Calculated properties

HSE run on O_i defect in amorphous In-Ga-Zn oxide, cation ratio In:Ga:Zn = 2:1:2, site hosting a peroxide anion at net defect charge 0, cation–O distances 1.95 Å (Zn) and 2.14 Å (In) for one atom, 2.17 and 2.34 Å (both In) for the other (remark: a learned potential made the glass; not checked against measurements, and a related check on crystals missed; the RPA puts such levels lower in energy; one site in one model) finished: transition level below conduction band (0/-2) = 0.64 eV